crystal	symmetry	case	functional	remark	result
OH-terminated amorphous SiO2 (4.1 OH nm⁻²)	-	etch step (*O)2Si(OH)2 + H2O(g) + H2O(g) → (*O)Si(OH)3 + *OH + H2O(g) (H2O breaking the Si-O back bond, with a second H2O as the proton's relay; once the site has reacted with 1 H2O), four-coordinate Si site, Si-O = 1.62/1.63/1.63/1.64 Å in the initial state, 1.63 Å bond dissociates, 1.45 nm² periodic cell	r2SCAN+rVV10	not checked against measurements; one patch of a glass that a learned potential made; one site of one small amorphous model; the surface is metastable, as it has a lower form	simultaneous adsorption energy of both reactant molecules (below zero when bound) -1.42 eV; energy of reaction for infinitely separated reactants and products -0.44 eV; energy of reaction for the most favourable site examined, with reactants and products at infinite separation -0.57 eV; final-state energy relative to the separated reactants (products still adsorbed) -1.03 eV; E_des of the gaseous product 0.58 eV
reduced-density amorphous InGaZnO4 (ρ = 4.75 g cm⁻³)	-	O atom (neighbours Ga at 1.86 Å (which has 4 O), Ga at 1.88 Å (4 O), In at 2.16 Å (5 O)), defect-free quenched configuration #2, spectral broadening 1 eV, measured ZnO peak used as the energy calibration standard	LAK with a full core hole on r2SCAN geometries	such values missed their lab check; a learned potential made the glass	onset energy of the oxygen K-edge NEXAFS spectrum at the 0.25 Mb level 532.59 eV; center of gravity of the O K-edge absorption from 528 to 548 eV 538.40 eV; X-ray absorption peak energy Ep (O K edge, 1st of 2 peaks) 534.8 eV; E_peak (O K-edge XAS, 2nd of 2 peaks) 538.8 eV
decomposition of adsorbed CH3CH2CH2C to adsorbed CH3CH2CHC and adsorbed H on the silicon-terminated (10-11) face of hexagonal MoSi2	-	-	r2SCAN+rVV10//rev-vdW-DF2	the same calculation in rev-vdW-DF2 missed its lab check	activation barrier relative to the adsorbed reactant 0.29 eV
the reaction C2* → 2 C* on Al-terminated γ-TiAl(110)	-	-	r2SCAN+rVV10//rev-vdW-DF2	the same calculation in rev-vdW-DF2 missed its lab check; the saddle has no imaginary mode on a rigid slab; the surface itself rearranges; the barrier may be too low, as DFT didn't follow the whole path; the slab's lower magnetic state isn't used	activation barrier relative to the adsorbed reactant 1.01 eV
non-crystalline In–Ga–Zn oxide with [In]:[Ga]:[Zn] = 2:1:1	-	In atom (with a share of the trapped electrons; neighbours O at 2.14, 2.28 and 2.31 Å; nearest metal In at 3.00 Å; 2.92 Å from the defect) at an O vacancy holding one H (charge -1; as H on metal; the missing O was bonded to 4 In; nearest metals In at 1.9 Å, In at 2.4 Å, In at 2.7 Å, In at 2.9 Å and In at 3.5 Å)	HSE06 on r2SCAN geometries	such values missed their lab check, which had only other elements; a learned potential made the glass; it may ionize in a larger cell; metals trap two of the electrons, and in HSE06 such forms are almost never as stable as charge +1	C_Q (e²qQ/h) of ¹¹⁵In -302 MHz; quadrupole asymmetry parameter η 0.81
Si(111), with one H on each top Si atom	-	etch step (*Si)SiBr3 + HCl(g) → *SiH + SiBr3Cl(g) (HCl breaking the last Si-Si back bond), 1.15 nm² cell	r2SCAN+rVV10	-	Si-Cl distance at the transition state (a bond that the reaction forms) 2.83 Å; Si-H distance at the transition state (a bond that the reaction forms) 1.82 Å; scissile Cl–H bond length in the transition structure 1.79 Å; TS bond distance of the Si–Si bond cleaved in the reaction 2.96 Å; lower limit for the imaginary reaction-coordinate frequency of the activated complex 769 cm^-1
polar orthorhombic Hf0.5Zr0.5O2 (space group Pca2_1) with 6.25% of the cations replaced by Sc and 6.25% by Ta	-	fully relaxed (zero stress), one Hf14Zr14Sc2Ta2O64 SQS realization, single ferroelectric domain, Voigt axes 1 ∥ long lattice vector and 3 ∥ P counted from fluorite	DFT (LDA)	not checked against measurements	elastic constant C11 411 GPa; elastic constant C22 403 GPa; elastic constant C33 386 GPa; elastic constant C23 136 GPa; elastic constant C13 129 GPa; elastic constant C12 166 GPa
non-crystalline In–Ga–Zn oxide with [In]:[Ga]:[Zn] = 3:1:1	-	O atom (of a hydroxyl; neighbours In at 2.07 Å (which has 5 O), In at 2.26 Å (7 O); H at 0.983 Å; 0.98 Å from the defect) at interstitial H (charge -1; as a hydroxyl; nearest metals In at 2.4 Å, In at 2.5 Å, In at 2.9 Å, Ga at 2.9 Å and Ga at 3.3 Å)	HSE06 on r2SCAN geometries	such values missed their lab check; a learned potential made the glass; metals trap two of the electrons, and in HSE06 such forms are almost never as stable as charge +1	¹⁷O quadrupole coupling constant (C_Q) 6.51 MHz; quadrupole asymmetry parameter η 0.64
otherwise hydrogen-covered silicon (001)-(2×1) surface	-	reaction PH2* + H* → PH* + H2(g) (elimination from an adsorbed fragment; the group's H leaves with the other site's H) at the two atoms of one dimer (Ge-PH2 and Ge-H), 2.36 nm² supercell	RPBE//r2SCAN+rVV10	not checked against measurements	reaction energy to separated products at the most favourable site found 0.93 eV
Zr monomer on bare TiN(100)	-	-	RPBE	the same calculation in r2SCAN+rVV10 missed its lab check on metal adatoms; the program warned about an electronic state	adsorption energy referenced to the isolated gas-phase atom (negative if bound) -3.026 eV
intermediate of the gas-phase silylation Ir(acac)(cod) + Si2H6 → Ir(SiH3)(cod) + SiH3OC(CH3)(CHC(CH3)(O))	-	singlet, whose only reacting bonds are the old Ir-O and the new Ir-Si; acac: acetylacetonate, cod: 1,5-cyclooctadiene	ωB97X-D3(BJ)	-	Si-O internuclear distance for the bond formed in going from reactants to products 2.80 Å; Mayer bond order (MBO) of the Si–O bond created during the reaction 0.03
HfO2	Pca21	vacancy of O, on the O site with 4 Hf neighbours at a mean 2.18 Å, net spin 0 μB at charge 0 and 1 μB at charge -1	HISS	such values missed their lab check	photon energy of vertical emission on electron capture at charge 0, if radiative 0.06 eV; vertical photoionization energy for electron emission from charge state -1 1.84 eV; photon energy of vertical emission on hole capture at charge -1, if radiative 5.13 eV; vertical absorption energy for exciting a valence band electron to the defect at charge 0 6.91 eV
Cu (111), bare	-	reaction [C5H4N]* + HfCp(NMe2)3 → NMe2* + [C5H4N]Hf(C5H5)(NMe2)2* (HfCp(NMe2)3 = (cyclopentadienyl)tris(dimethylamido)hafnium) at a full inhibitor layer of pyridine (bound by pyridine → C5H4N* + ½ H2; 4.7 per nm²), surface cell area 1.48 nm²	rev-vdW-DF2//r2SCAN+rVV10	not checked against measurements; from a constrained structure, not a true saddle	ΔETS (vs. separated reactants) 5.14 eV; activation energy Ea referenced to the adsorbed state 5.69 eV
amorphous In-Ga mixed oxide with a molar In-to-Ga ratio of 1:2	-	O atom (neighbours Ga at 2.07 Å (which has 5 O), In at 2.19 Å (5 O), In at 2.24 Å (6 O), In at 2.57 Å (6 O); 1.59 Å from the defect) at an O vacancy (charge +1; the missing O was bonded to 1 In and 2 Ga; nearest metals Ga at 1.7 Å, In at 1.9 Å, Ga at 2.3 Å, In at 2.7 Å and Ga at 3.5 Å)	HSE06 on r2SCAN geometries	a learned potential made the glass; this form is never the stable one in HSE06	Ns↑ − Ns↓ in the atom's PAW sphere 0.013 electrons; atomic p spin population (PAW sphere) 0.063 electrons
Mo(C2H5)F4(ads) → MoF4(ads) + C2H5(ads) on Mo(110)	-	-	RPBE//rev-vdW-DF2	this method puts whole depositions too far uphill	ΔrE for separately adsorbed species -0.71 eV
amorphous Al2O3 with 7.2 OH per nm²	-	surface Al atom (bonded to 5 O, and to N of the adsorbate; 1.9 Å below the adsorbate-free surface's top heavy atom) beside reacted Al(NMe2)3 (turned into C6H19AlN3 (with H from the slab, on Al and O)), coverage 0.90 per nm²	PBEsol ΔSCF on r2SCAN+rVV10 geometries	its lab check passed, but had no case like this; one small patch, and a learned potential made the glass; the surface is metastable, as it has a lower form; its calibration, in a metal, may not carry over; other products may be lower	Al 2p3/2 binding energy (referenced to the vacuum level of the adsorbate-free surface, calibrated to one measured line) 79.32 eV
3R-stacked bilayer WS2 (AbA BcB)	-	biaxial strain ε = +4%, site order: bottom to top, uppercase = anion	optB86b-vdW	not checked against measurements; sensitive to the choice of valence shells	interlayer spacing d (between the facing atomic planes) 3.010 Å
Cl-doped amorphous In-Zn-O (one Cl_O, In:Zn = 2:1)	-	EF = EC, relative to ½Cl2 and ½O2, O site with In neighbors at 2.07, 2.15, 2.23 and 2.52 Å in the pristine host	HISS	a learned potential made the glass; not checked against measurements; one site in one model; includes a lasting rearrangement of the glass	formation energy at charge +1 1.36 eV
near-interface N dangling bond back-bonded to three Ga atoms in Al2O3/GaN(0001)	-	1.0 Å into the GaN from interface 2, the N face, (000-1), of GaN against Al2O3, total charge 0, reaction: N• + H2 → N-H + H	LC-ωPBE	one path at one site in one model; not checked against measurements	apparent reaction barrier measured from the isolated neutral dangling bond and gaseous H2 0.57 eV; energy of the final state with respect to the neutral dangling bond plus free H2 -0.08 eV; reaction energy from isolated reactants to isolated products -0.36 eV
TiSi2	Fddd, no. 70	tin interstitial (Sn_i)	optB86b-vdW on r2SCAN geometries	not checked against measurements; it pushes an atom of Si off its site	Sn defect formation energy (reference: elemental bulk Sn) 3.54 eV
the gas-phase ion-pair formation e⁻ + AsH(OMe) → AsH⁻ + OCH3⁺ (rearranged) + e⁻	-	-	B2GP-PLYP-D3(BJ)//ωB97X-D3(BJ)	not checked against measurements	thermochemical threshold at 0 K 9.01 eV
NH3 on the bare rhenium (0001) surface	-	molecular adsorption, coverage 0.95 nm⁻²	vdW-DF2	the same calculation in r2SCAN+rVV10 missed its lab check	E_slab+ads − E_slab − E_ads,free -0.82 eV
the aqueous cleavage of the Si-C bond of SiF3-CH3 (a cluster model of a low-k organosilicate) by HF2⁻	-	no further explicit waters, etchant at 1 mol/L, associative path	DLPNO-CCSD(T)/CBS//B3LYP-D4 plus ωB97M-V/SMD solvation	this method missed its lab check; no saddle was found, so a constrained structure stands in for it; in ωB97M-V/SMD it lies below a neighboring minimum, so is no barrier from that side; with so few waters the separated reactants lie too high, so the etchant seems too reactive	Gibbs free energy of the first transition state (Si-F bond formation) relative to the separated reactants at 25 °C 24.5 kJ/mol
adsorbed OSiO on Ni/Si-terminated NiSi(111)	-	-	optB88-vdW//rev-vdW-DF2	the same calculation in rev-vdW-DF2 missed its lab check	E_form (ref. H2O(g), SiH4(g), H2(g)) -3.06 eV
gaseous Ta(NEt)Br3⁺	-	doublet, cation of: tribromo(ethylimido)tantalum	ωB97X-D3(BJ)	-	maximum bond angle θ(Br-Ta-N) 108 deg
tetragonal (P42/nmc) HfO2 with Y on 12.5% of the cation sites and compensating vacancies on 3.12% of the O sites	-	clamped to the polar phase's (111) plane at +2% biaxial strain, in its own lowest orientation, one quasi-random Hf28Y4O62 cell	DFT (r2SCAN)	not checked against measurements; the tetragonal cell is distorted, and is tetragonal only on average	average high-frequency dielectric constant ε∞ 4.58
MgNi6Si6	P6/mmm, no. 191	structure optimized with r2SCAN	LAK	-	ρλ along the a axis at constant λ 24.7 ×10⁻¹⁶ Ω m²; ρ₀λ product along c (constant mean free path approximation) 8.37 ×10⁻¹⁶ Ω m²; ρ×λ figure of merit (constant mean free path, from the isotropic average of the conductivity tensor) 15.0 ×10⁻¹⁶ Ω m²
bixbyite Y2O3	-	complex of a fluorine-on-oxygen substitution and an oxygen vacancy (F_O–V_O), charge +1, atom: F with 4 Y at 2.35 to 2.41 Å and 4 O at 2.83 to 2.89 Å, part of the defect	HSE06 ΔSCF on r2SCAN geometries	such values missed their lab check, which had only other elements	ΔEB(F 1s) relative to F_O (q = +1) -0.30 eV
calcium adatom on the calcium-terminated (111) face of C15-phase Al2Ca	-	surface atoms displaced to the lowest-energy structure found in the as-cut cell	DFT (PBEsol)	the same calculation in r2SCAN missed its lab check on pure metals' adatoms; this form of the face wouldn't be stable in equilibrium	diffusion barrier Em 0.22 eV; diffusion activation energy Q = E_f + Em, stoichiometric crystal at 300 °C 1.38 eV
Al2Lu	Fd-3m, no. 227	aluminum interstitial (Al_i)	DFT (PBEsol)	the same calculation in r2SCAN missed its lab check on diffusion in compounds	migration barrier Em 0.18 eV; activation energy for diffusion (formation + migration), stoichiometric crystal at 300 °C 4.00 eV
the gas-phase dissociative ionization e⁻ + IrCp(OH2) → Ir(OH2) + Cp⁺ + 2 e⁻	-	-	r2SCAN-D4//ωB97X-D3(BJ)	not checked against measurements; includes a large, rough spin-orbit shift; a ground state's spin is unsure	thermochemical threshold at 0 K 11.66 eV
amorphous In-Zn oxide (In:Zn = 1:5)	-	O atom (bonded to 1 In and 3 Zn; 3.76 Å from the defect) at interstitial H (charge +1; as a hydroxyl; nearest metals Zn at 2.5 Å, Zn at 2.5 Å, Zn at 2.5 Å, Zn at 2.6 Å and Zn at 2.7 Å)	DFT (r2SCAN)	not checked against measurements; a learned potential made the glass; without the cell's charged background, about 0.2 eV higher per unit of positive charge; with the core hole its sign may differ	initial-state O 1s core-level shift (CLS) from the mean O binding energy in the defect-free film 0.45 eV; initial-state O 1s core-level binding energy shift relative to the same atom in the defect-free structure 0.12 eV